{"compound": "tetragonal Co2MoNi", "space_group": "I-4m2, No. 119", "system": "(100) face, 7.1 Å thick film", "method": "optB86b-vdW", "calculated bandgap energy [eV]": 0.00}
{"compound": "tetragonal Ca2Pb2S3Te", "space_group": "I4/mmm, No. 139", "method": "GGA-PBEsol", "B0 [GPa]": 54}
{"compound": "tetragonal CHfN2Nb2", "space_group": "I4mm, No. 107", "system": "(110) face, 6.7 Å thick film", "method": "PET-OMat-S (machine-learned potential)", "specific surface energy [J/m²]": 1.21}
{"compound": "wadsleyite (Mg2O4Si)", "space_group": "Imma, No. 74", "system": "Bi-for-Mg substitution (site 1 of 3), 1/8 substitution", "method": "HSE06 hybrid DFT", "energy of substitution [eV]": 8.23}
{"compound": "CaLaPTe", "space_group": "R3m", "system": "(11-20) surface, 6.5 Å film", "method": "HSE12", "ionization potential [eV]": 4.12}
{"compound": "hexagonal AlNiSc", "space_group": "P-62m, No. 189", "system": "(10-10) face, 17.7 Å thick film", "method": "GGA-PBEsol", "DOS near EF (about ±0.2 eV) [states/eV per atom]": 0.845}
{"compound": "CsCrSe2", "space_group": "R3m", "method": "PBEsol+DMFT", "largest lasting magnetic moment of any d shell in the paramagnetic regime [Bohr magnetons]": 3.283, "largest unscreened (instantaneous) d-shell local moment [Bohr magnetons]": 3.475}
{"compound": "orthorhombic HfO8SiTi2", "space_group": "Imm2, No. 44", "method": "TM", "electron effective mass [m_e]": 1.65}
{"compound": "tetragonal AuTa8", "space_group": "I4/mmm, No. 139", "system": "(110) face, 20.4 Å thick film", "method": "HSE06 hybrid DFT", "electron work function [eV]": 4.85}
{"compound": "hexagonal GaPd2Sr", "space_group": "P63/mmc, No. 194", "system": "neutral H at an interstitial site, 32-atom simulation cell, with respect to the elemental phases", "method": "r2SCAN meta-GGA", "formation energy [eV]": -0.49}
{"compound": "In7AlSb8", "space_group": "Amm2", "system": "neutral Sb vacancy (site 4 of 4), 32-atom cell, from the pure elements", "method": "r2SCAN meta-GGA", "formation energy [eV]": 2.99}
{"compound": "cubic F6ScW", "space_group": "Fm-3m, No. 225", "system": "Nb-for-W substitution, 1/4 substitution", "method": "r2SCAN meta-GGA", "remark": "doubtful: a missing or small moment may come from starting with too little spin, or none", "DOS near EF (about ±0.4 eV) [states/eV per atom]": 0.932}